First-principles data

compound, case, functional, remark, minimum Rh–Rh distance within the cluster [Å], shortest interatomic distance to Si in the surface [Å], cluster net charge from Bader analysis [e], "ms of the cluster (Hirshfeld, net) [μ_B]", "adhesion energy of the cluster to the support, without cluster relaxation energy (positive = attractive) [eV]"
"a 3-atom Rh cluster on bare NiSi(010), in the setting Pnma, whose b is the shortest axis", "lowest form found, including any reaction with the surface", r2SCAN+rVV10, "may include a change of the surface itself; it reacts with the surface, and a lower structure may well be missing; the thin slab distorts; the surface is metastable, as it has a lower form", 2.83, 2.29, -2.48, 0.0, 17.59